First-principles data

Calculations on a neutral native magnesium interstitial (Mg$_{i}$) in tetragonal Mg$_{3}$Si$_{2}$ (P4/mbm) (silicon-rich, 40 atoms/cell) with rev-vdW-DF2 (remark: doubtful: it includes the strain energy of another functional's geometry) yield a formation energy of 2.03 eV. Calculations on neutral sulfur on the arsenic site (S$_{As}$) in monoclinic As$_{2}$La$_{6}$S$_{3}$Se (C2/m) (36-atom supercell, referenced to the pure elements) with HSE06 hybrid DFT (remark: doubtful: it includes the strain energy of another functional's geometry) yield a formation energy of -0.83 eV. Calculations on a neutral Al-on-Ag antisite in BaAgAlGe2 (I-4m2) (25-atom cell, from the pure elements) with SevenNet-0 (machine-learned potential) yield a formation energy of -0.07 eV. Calculations on a neutral H interstitial in NiSn2 (Fm-3m) (24-atom cell, Sn-rich) with rev-vdW-DF2 (remark: doubtful: it includes the strain energy of another functional's geometry) yield a formation energy of 0.98 eV. Calculations on a neutral C-on-B antisite in RbBC4N4 (I41/a) (40-atom cell, from the pure elements) with r2SCAN meta-GGA yield a formation energy of 5.27 eV. Calculations on neutral gallium on the phosphorus site (Ga$_{P}$) (site 1 of 3) in monoclinic AsGa$_{4}$P$_{3}$ (Cc) (32-atom supercell, referenced to the pure elements) with SevenNet-0 (machine-learned potential) yield a formation energy of 1.47 eV. Calculations on a neutral native tellurium interstitial (Te$_{i}$) in trigonal CsRbSeTe (P3m1) (36-atom supercell, referenced to the pure elements) with AM05 (remark: doubtful: it includes the strain energy of another functional's geometry) yield a formation energy of 0.78 eV. With AM05, we obtain for neutral zinc on the zirconium site (Zn$_{Zr}$) in cubic Zn$_{3}$Zr (Pm-3m) (zirconium-rich, 32 atoms/cell) (remark: doubtful: it includes the strain energy of another functional's geometry) a formation energy of 2.25 eV. With DFT (PBEsol), we obtain for a neutral missing tantalum atom (v$_{Ta}$) in trigonal Si$_{2}$Ta (P3$_{2}$12) (tantalum-rich, 27 atoms/cell) a formation energy of 3.59 eV. Calculations on a neutral missing silver atom (v$_{Ag}$) (site 1 of 2) in rhombohedral Ag$_{4}$GeSb$_{3}$Te$_{8}$ (R-3m) (32-atom supercell, referenced to the pure elements) with HSE06 hybrid DFT (remark: doubtful: it includes the strain energy of another functional's geometry) yield a formation energy of 0.37 eV. Calculations on a neutral C-on-Ge antisite in Sn2Si4C5Ge (P2) (48-atom cell, from the pure elements) with HSE06 hybrid DFT (remark: doubtful: it includes the strain energy of another functional's geometry) yield a formation energy of -1.80 eV. Calculations on a neutral missing phosphorus atom (v$_{P}$) (next to 3 Ga and 1 In) in monoclinic Ga$_{2}$InP$_{2}$Sb (Cm) (36-atom supercell, referenced to the pure elements) with PET-OMAD-S (machine-learned potential) yield a formation energy of 2.63 eV. With PET-OMAD-S (machine-learned potential), we obtain for a neutral missing gallium atom (v$_{Ga}$) (next to 4 P) in monoclinic AlGa$_{5}$N$_{3}$P$_{3}$ (Cm) (36-atom supercell, referenced to the pure elements) a formation energy of 2.23 eV. Calculations on a neutral missing silver atom (v$_{Ag}$) in tetragonal Ag$_{2}$CaGe$_{2}$ (I4/mmm) (25-atom supercell, referenced to the pure elements) with mBEEF (remark: doubtful: it includes the strain energy of another functional's geometry) yield a formation energy of 1.06 eV. With HSE06 hybrid DFT, we obtain for a neutral missing nickel atom (v$_{Ni}$) (site 2 of 4) in monoclinic AgAuIn$_{6}$Ni$_{4}$ (P2/m) (36-atom supercell, referenced to the pure elements) (remark: doubtful: it includes the strain energy of another functional's geometry) a formation energy of 0.96 eV. Calculations on a neutral missing yttrium atom (v$_{Y}$) in rhombohedral GaIr$_{3}$Y$_{2}$ (R-3m) (24-atom supercell, referenced to the pure elements) with r2SCAN-L (remark: doubtful: it includes the strain energy of another functional's geometry) yield a formation energy of 2.47 eV.